Simulation summary

According to HSE06, interstitial O near the interface of amorphous HfO2 on amorphous In2O3 (2.3 Å into the amorphous In2O3 from interface 2, bonded to 1 In + 1 O at charge +2, bonded to 3 In at charge -2) (remark: one site in one model; a metastable level; the glass itself may hold the carrier; the defect moves or rebonds away from this site; not converged with the cell's size; its depth differs with its charge; this method missed its lab check; includes rebonding) has a vertical charge transition level above the VBM of amorphous In<sub>2</sub>O<sub>3</sub> (charge -1 → -2) of 3.42 eV, a reorganization energy in the final charge state, q = -1 → -2 of 1.70 eV, a vertical charge transition level above the VBM of amorphous In<sub>2</sub>O<sub>3</sub> (charge -2 → -1) of 0.42 eV, a reorganization energy in the final charge state, q = -2 → -1 of 1.30 eV and a ΔQ between the relaxed geometries of charge states -1 and -2 of 7.2 amu^½ Å.